[r²SCAN-D4//ωB97X-D3(BJ)] the gas-phase abstraction Rh(C2H4)2(acac) + Cl → Rh(CH3C(O)CHC(CH2)O)(C2H4)2 + HCl, acac: acetylacetonate (remark: the same calculation in ωB97M-V missed its lab check on transition metals' reaction enthalpies): enthalpy change from reactants to products at 298 K = -56.6 kJ/mol